First-principles data

HfPtS2Te2 in Pm; LDA; near-Fermi-level density of states (DOS, window half-width ≈ 0.2 eV) 0.197 states/eV per atom
(010)-oriented orthorhombic ZnGeN2 surface, t_film = 9.6 Å; PBEsol+D3; ionization energy 6.1 eV
ordered Ge0.5Sn2.5N4 in Pm; HSE06@PBE; calculated E_g 1.4 eV
(010)-oriented ordered Hf0.5Zr0.5O2 surface in Cmmm, t_film = 3.5 Å; PBE; avg. NN distance r_NN 2.058 Å; z_max − z_min of the slab's atomic positions 2.553 Å; shortest nearest-neighbor distance 2.051 Å
Li5NCl2 in R-3m, O-on-N substitution (ON), 1 out of 4; PBEsol; energy of substitution -2.1 eV
Ta2NbC3 (tantalum niobium carbide) in P-3m1, (10-10) facet, t_film = 8.2 Å; rev-vdW-DF2; work function 4.6 eV
NbWB4 in P-6m2, neutral Nb vacancy, 48-atom cell, from the pure elements; PBE; E_form 4.6 eV
(11-20)-oriented Si3CGe2 surface in P3m1, t_film = 5.5 Å; LDA (remark: doubtful: it includes the strain energy of another functional's geometry); γ_surf 1.0 J m⁻²
NaCrSe2 in R-3m; r2SCAN; largest atomic spin magnetic moment 3.174 μ_B [measured: ordered moment = 2.3 μB (for Cr, neutron diffraction)]
Al2CO in P-6m2, neutral vacant O site (VO), simulation box of 32 atoms; HSE06; calculated largest energy gap near the Fermi level 2.143 eV; calculated energy gap between occupied and unoccupied states 2.143 eV
ordered Al0.25Ga0.75N in P3m1, neutral vacant Al site (VAl), 32-atom supercell, elemental reference states; PBE (remark: doubtful: it includes the strain energy of another functional's geometry); E_form 8.7 eV
Ge2SiN4 in R3m, neutral Si vacancy (6-fold site), 28-atom cell, from the pure elements; LDA (remark: doubtful: it includes the strain energy of another functional's geometry); E_form 10.5 eV
BaSr2Ti3O9 (barium strontium titanium oxide) in P-3m1; SevenNet-0 (machine-learned potential); modulus of rigidity (Hill average) 98.15 GPa; modulus of elasticity (Hill average) 245.5 GPa; ω_max(Γ) of the simulation cell 756.0 1/cm; enthalpy of mixing ΔH_mix from the Pm-3m end members BaTiO3 and SrTiO3 4.794 meV per atom; Poisson's ratio (Voigt–Reuss–Hill average) 0.250; longitudinal sound velocity v_l (polycrystalline) 7.465 km s⁻¹
chalcopyrite AgInSe2 in I-42d, neutral Ag antisite on the Se site (AgSe), 32-atom supercell, elemental reference states; r2SCAN (remark: doubtful); E_form 2.6 eV
CsCl-type TaW; MACE-MPA-0 (machine-learned potential); volume per atom 17 Å³ per atom
ordered Ge2.5Si0.5N4 in Pm, C-on-N substitution (CN) (site 2 of 8), 1 out of 16; PBE0@PBE (remark: doubtful); calculated largest energy gap near the Fermi level 2.429 eV
(11-20)-oriented intermetallic Li2Pt surface in P6/mmm, t_film = 8.3 Å; PET-MAD-S 1.6 (machine-learned potential); γ_surf 0.9 J m⁻²
In2PSb in R3m, Si substituting for P, 14.3% Si; PBE; near-Fermi-level density of states (DOS, window half-width ≈ 0.4 eV) 0.148 states/eV per atom
(100)-oriented C54 TiGe2 surface in Fddd, t_film = 4.9 Å; rev-vdW-DF2; γ_surf 1.1 J m⁻²
(010)-oriented La2FeO2S2 surface in C2/m, t_film = 7.8 Å; PBEsol; γ_surf 0.9 J m⁻²
In7AlN8 in P-42m, neutral H interstitial, 32-atom cell, from the pure elements; PBEsol+D3(BJ) (remark: doubtful: it includes the strain energy of another functional's geometry); E_form 0.5 eV
SnPtS4 (tin platinum sulfide) in Imma, (110) facet, t_film = 7.6 Å; PBEsol; γ_surf 0.6 J m⁻²
intermetallic LaPt5 in P6/mmm, Cu-on-Pt substitution (CuPt) (6-fold site), Cu doping level: 3.33%; PBE; a-axis lattice constant 5.448 Å; length of lattice vector c 4.414 Å; average bond length at the dopant site (6 nearest neighbors) 2.677 Å; relative variation of the volume per atom -0.438 %
Na2AlGaSi4O12 in C2; PBE; volume per atom 11 Å³ per atom
intermetallic Rh2CoCu3Ni2 in Fmm2; PBEsol; magnetization M 0.5 μB per atom
LiRh2Si2 (lithium rhodium silicide) in P4/mbm; LDA; near-Fermi-level density of states (DOS, window half-width ≈ 0.4 eV) 0.256 states/eV per atom
(0001)-oriented A-type Sc2O3 surface, t_film = 16.6 Å; PBE (remark: doubtful: it includes the strain energy of another functional's geometry); γ_surf 0.3 J m⁻²
1T-TiSe2, neutral Li in an interstitial position (Li_i), 27-atom host supercell, Se-rich regime; MACE-MPA-0 (machine-learned potential) (remark: doubtful: it includes the strain energy of another functional's geometry); E_form -1.4 eV
(100)-oriented BaBiO2Cl surface in Cmcm, t_film = 11.6 Å; LDA; conduction band minimum below the vacuum level 4.4 eV
Sn2GeSi in R3m, neutral Sn-on-Ge antisite, 28-atom cell; PBE; average outward movement of the atoms coordinating the defect site 0.129 Å; maximum host-atom displacement 0.129 Å
ThCr2Si2-type BaRu2As2; LDA (remark: doubtful: it includes the strain energy of another functional's geometry); formation energy from the elements -0.7 eV atom⁻¹
SiGeN2O in P21; PBE; volume per atom 13 Å³ per atom